BiAuO2 [#15] | DFT (r2SCAN) | computed least direct gap 1.05 eV
lanthanum calcium oxoborate [#8] | hybrid DFT (HSE06) | computed band gap 6.1 eV
LaAuO [P4/nmm] | r2SCAN+rVV10 | volume 20 Å³ per atom
ZrSnO4 [#65] | G0W0 with the Bethe-Salpeter equation (from r2SCAN) | computed optical gap by G0W0 and the Bethe-Salpeter equation 4.16 eV | energy of the lowest direct exciton by G0W0 and the Bethe-Salpeter equation 4.16 eV | computed binding energy of the exciton that the optical gap counts 0.28 eV
SrMgCu10 [Pmmm] | DFT (r2SCAN) | bulk modulus 105 GPa
Na2CeMnO4 [P2/m] | r2SCAN+U | volume 13 Å³ per atom
La2AgSi3 [#69] | DFT (r2SCAN) | volume 23 Å³ per atom
rutile molybdenum(IV) oxide [#136] | r2SCAN+U | formation energy -2.1 eV per atom [lab value: formation enthalpy -130 kcal/mol, or -1.879 eV/atom (tetragonal, TiO2 type, 298 K)]